Hf2S (P63/mmc) (-1.5% biaxial strain in the (0001) plane) was studied in MACE-MPA-0 (machine-learned potential), where its strain energy Es equals 9.356 meV per atom and its ⟨σ∥⟩ (tension positive) equals -5.152 GPa.

Ag (Fm-3m) (-1% uniaxial strain along [110]) was studied in MEAM (force field), where its strain energy Es equals 0.524 meV per atom and its applied uniaxial stress (σ > 0 for tension) equals -1.023 GPa.

tetragonal LaRh2Si2N (I4/mmm) (+3% equibiaxial strain in (100)) was studied in PET-OMAD-S (machine-learned potential), where its strain energy Es equals 21.15 meV per atom and its ⟨σ∥⟩ (tension positive) equals 7.112 GPa.

tetragonal Zn2SiO4 (I-42m) (ε = +1% along [001], all other strain components zero) was studied in r2SCAN, where its strain energy Es equals 0.416 meV per atom and its applied uniaxial stress (σ > 0 for tension) equals 1.351 GPa.